Calculated properties

[ωB97X-D3(BJ)] gaseous Zr(OMe)4(PH3), name: tetramethoxo(phosphine)zirconium: largest O–Zr–P bond angle = 170 deg